Calculated properties

With LDA+U+SOC, we obtain for a (110) slab of Mg2Cr2O7 (No. 12) (4.9 Å film) a magnetic moment of 0.18 μB per atom. With HSE06, we obtain for Na2ZnCuF6 (No. 38) a magnetic moment of 0.10 μB per atom. Calculations on a slab model of the (10-10) surface of Fe6Co5Ni (about 10 Å thick ({211} on the underlying cubic axes), with Mo for the outermost Fe) with BEEF-vdW (remark: doubtful: the cells may differ in a second way, such as a distortion that only some of them made, so their differences needn't come from the stated change) yield a magnetic moment of 1.50 μB per atom. With HSE06, we obtain for CrBr2 (No. 136) a magnetic moment of 1.33 μB per atom. With PBEsol+SOC, we obtain for VO2 (No. 63) a magnetic moment of 0.33 μB per atom. With PBEsol, we obtain for a (001) slab of TlFeBr4 (No. 52) (15.2 Å film) (remark: not the ground state) a magnetic moment of 0.83 μB per atom. Calculations on a (11-20) slab of Ru2CoNi (No. 187) (7.8 Å film) with PBEsol yield a magnetic moment of 0.49 μB per atom. Calculations on C1b MnAuSb with PBEsol yield a magnetic moment of 1.52 μB per atom. With r2SCAN, we obtain for a (110) slab of Mn2Fe3Co2 (No. 12) (3.8 Å film) a magnetic moment of 3.00 μB per atom. With SCAN, we obtain for V3Se2S2 (No. 8) (remark: doubtful: the cells may be in different spin or electronic states, so their differences needn't come from the stated change) a magnetic moment of 0.32 μB per atom. With PBEsol, we obtain for Cs2RhF6 (No. 164) a magnetic moment of 0.11 μB per atom. With r2SCAN+D3(BJ)-ATM, we obtain for the (001) surface of Al2V2O7 (C2/c) (4.8 Å film) a magnetic moment of 0.18 μB per atom.